According to r2SCAN, Zr₂BiP (P6₃/mmc) has a phosphorus 3p occupation number per atom of 3.7 and an occupied P 3p band centre relative to EF of -4.05 eV.
According to r2SCAN, FeNi2ZnC (P4/mmm) has an iron 3d occupation number per atom of 6.7, an occupied Fe 3d band centre relative to EF of -2.71 eV, a nickel 3d occupation number per atom of 8.8, an occupied Ni 3d band centre relative to EF of -2.13 eV, a zinc 3d occupation number per atom of 10 and an occupied Zn 3d band centre relative to EF of -7.26 eV.